Simulation summary

rhombohedral ZrBrCl [R3m, #160], atomically thin sheet, layer count 3 by rVV10 (remark: doubtful) -> valence band maximum below the vacuum level 4.26 eV
tetragonal PtCs2H4 [P4_2/mnm, #136], (100) surface plane, film thickness 6.1 Å by PET-OMAD-S+D3(BJ) (machine-learned potential) -> specific surface energy 0.31 J/m^2
Pd3Sb2S2 [I213], neutral Sb vacancy, 28-atom cell, from the pure elements by PET-OMAD-S (machine-learned potential) -> E_form 1.03 eV
hexagonal GaYO3 [P6_3cm, #185], Au dopant on a Ga site, 1 of 6 replaced by MS-B86bl -> calculated maximum gap around the Fermi energy 2.067 eV, calculated highest occupied to lowest unoccupied eigenvalue gap 2.067 eV
monoclinic VAgSrO4 [P2_1/m, #11], neutral Sr vacancy, 28-atom host supercell, chemical potentials taken from the elemental phases by DFT-r2SCAN (remark: doubtful: it includes the strain energy of another functional's geometry) -> E_form 8.61 eV
PtNi5 [P4/mmm], (110) surface, 5.5 Å film by optPBE-vdW (remark: doubtful: it includes the strain energy of another functional's geometry) -> specific surface energy 2.14 J/m^2
TaMoS2Se2 [P3m1], Sb substituting for Se (site 1 of 4), 1 in 12 by r²SCAN+D3(BJ) -> substitutional energy 2.06 eV
tetragonal Ni4Rh5 [I4/mmm, #139], (101) surface plane, film thickness 9.9 Å by DFT-r2SCAN -> specific surface energy 2.43 J/m^2
α-PbO2 [Pbcn, #60], Fe dopant on a Pb site, Fe doping level: 25% by DFT-HSE06 (remark: doubtful) -> calculated maximum gap around the Fermi energy 0.768 eV [experiment: undoped PbO2 (β, P42/mnm): optical gap 1.7 eV]
hexagonal Ru6YAs4 [P-6m2, #187], Pb dopant on an As site (9-fold site), 1 of 12 replaced by r²SCAN+SOC -> DOS near EF (about ±0.4 eV) 0.566 states/eV per atom
orthorhombic ordered CdS0.25Se0.5Te0.25 [Amm2, #38], P dopant on a S site, 1 of 4 replaced by DFT-r2SCAN -> a 4.336 angstrom, b-axis length 8.645 angstrom, cell parameter along the c axis 12.55 angstrom, average distance from the dopant site to its 4 nearest neighbors 2.533 angstrom, relative change in volume per atom -0.224 %
rhombohedral Al9Ni5Co [R3, #146] by BEEF-vdW -> volume 13.9 A^3/atom
triclinic ordered Ga0.625Al0.375P0.125As0.875 [P1, #1], Bi dopant on an As site (site 6 of 7), 1 of 14 replaced by DFT-r2SCAN -> a 4.024 angstrom, b-axis length 8.979 angstrom, cell parameter along the c axis 10.64 angstrom, average distance from the dopant site to its 4 nearest neighbors 2.644 angstrom, relative change in volume per atom 2.201 %
orthorhombic ordered BaMg2Sn1.5Ge0.5 [C222, #21], Au dopant on a Mg site (site 3 of 3), 1 of 12 replaced by DFT-PBEsol -> substitutional energy -0.17 eV
monoclinic Zn2Ba2PAsO [Cm, #8] by DFT-PBEsol (remark: doubtful) -> hole eff. mass (directional harmonic avg.) 0.408 mₑ
orthorhombic InAg5Au6 [Immm, #71], (001) surface plane, film thickness 18.2 Å by DFT-PBEsol -> DOS near EF (about ±0.2 eV) 0.294 states/eV per atom
trigonal ordered WVS3.5Se0.5 [P3m1, #156], neutral vanadium vacancy (next to 6 S), 36-atom host supercell, chemical potentials taken from the elemental phases by MACE-MPA-0 (machine-learned potential) (remark: doubtful: it includes the strain energy of another functional's geometry) -> E_form 4.87 eV
monoclinic ordered TiV2Mo0.5W0.5Si2 [Cm, #8] by DFT-r2SCAN -> crystal density 6.895 g/cm3, ⟨dNN⟩ 2.502 angstrom, a 8.513 angstrom, b-axis length 6.549 angstrom, cell parameter along the c axis 6.350 angstrom, conventional unit cell angle β 109.8 °
BaIrGa2 [P63/mmc] by SevenNet-l3i5 (machine-learned potential) -> volume 24.0 A^3/atom
triclinic Sn3Cd2MgO6 [P1, #1], P dopant on an O site (next to 2 Cd and 2 Sn), 1 of 12 replaced by r²SCAN+D3(BJ) -> a 5.658 angstrom, b-axis length 5.280 angstrom, cell parameter along the c axis 7.680 angstrom, average distance from the dopant site to its 4 nearest neighbors 2.629 angstrom, relative change in volume per atom 3.827 %
trigonal Fe3La2 [P-3m1, #164], (10-10) surface plane, film thickness 10.5 Å by DFT-HSE06 (remark: doubtful) -> work function 3.00 eV
monoclinic AlAgSiTe2Se2 [C2, #5] by TASK (remark: doubtful) -> hole eff. mass (directional harmonic avg.) 1.060 mₑ
trigonal Cs6OTe2 [P-3, #147], Sb dopant on a Te site, 1 of 6 replaced by DFT-PBEsol (remark: doubtful) -> net magnetic moment of the simulation cell (spin only) 0.999 Bohr magnetons
tetragonal Rh4IrNb5 [P4/mmm, #123] by PET-OMAD-S (machine-learned potential) -> volume 15.4 A^3/atom
trigonal Al2Ga3Y [P-3m1, #164], (11-20) surface plane, film thickness 11.3 Å by DFT-HSE06 -> work function 4.05 eV
TaMo3 [Fm-3m], (110) surface, 8.9 Å film by DFT-PBEsol -> specific surface energy 3.10 J/m^2
orthorhombic MoP2 [Cmc2_1, #36], As dopant on a Mo site, As doping level: 8.33% by DFT-PBEsol -> DOS near EF (about ±0.4 eV) 0.211 states/eV per atom
tetragonal Bi5GaBa2 [I4mm, #107], neutral Ga vacancy, 32-atom host supercell, chemical potentials taken from the elemental phases by mBEEF (remark: doubtful: it includes the strain energy of another functional's geometry) -> E_form -0.06 eV
SnGeSe2 [P21/c], sheet, 2 layers by HISS -> effective mass of electrons 0.24 mₑ
tetragonal Ni2RhFe [P4/mmm, #123], neutral Ni-on-Fe antisite, 32-atom host supercell, chemical potentials taken from the elemental phases by PET-OMat-S (machine-learned potential) -> E_form 0.49 eV
trigonal ordered Ba0.5Ca0.5ZnGe [P-3m1, #164], (11-20) surface plane, film thickness 8.7 Å by DFT-r2SCAN (remark: doubtful: the gap is so narrow that the bands may be crossed or inverted) -> calculated lowest direct bandgap 0.157 eV
orthorhombic SnCa3F2 [Cmcm, #63], neutral F vacancy, 24-atom host supercell, chemical potentials taken from the elemental phases by DFT-r2SCAN -> E_form 6.71 eV